First-principles data

| Crystal | Space group | System | Method | Result |
|---|---|---|---|---|
| zinc-blende Si$_{0.5}$Ge$_{0.5}$ | - | (110) face, slab thickness 7.9 Å, H-passivated | HSE06@PBE | E$_{vac}$ − E$_{CBM}$ 3.06 eV |
| monoclinic Al$_4$MoTi | C2/m, No. 12 | - | r2SCAN | formation energy -0.36 eV per atom |